Simulation summary

Crystal	Symmetry	Method	Color coordinate L*	CIELAB a*	Yellowness (b*)	CIE 1976 a,b chroma
monoclinic Cu<sub>4</sub>In<sub>2</sub>La<sub>3</sub>	C2/m, #12	r2SCAN meta-GGA	80	0.00	10	10
tetragonal AlNb<sub>2</sub>Pt	P4/mmm, #123	r2SCAN meta-GGA	82	-2	0.00	2
orthorhombic Ni<sub>2</sub>Sb<sub>2</sub>Ta	Pnma, #62	r2SCAN+rVV10	76	-3	-1	3
CuAgGa2	R3m	r2SCAN meta-GGA	90	0.00	1	1
orthorhombic Au<sub>4</sub>Ba<sub>3</sub>In<sub>4</sub>	Immm, #71	r2SCAN meta-GGA	78	0.00	-2	2
orthorhombic SbSnZr<sub>6</sub>	Amm2, #38	r2SCAN meta-GGA	78	0.00	5	5
trigonal Ag<sub>6</sub>Ba<sub>2</sub>In	P-3m1, #164	r2SCAN meta-GGA	85	0.00	6	6
monoclinic NbPd<sub>8</sub>Ta<sub>2</sub>	C2/m, #12	r2SCAN meta-GGA	79	0.00	1	1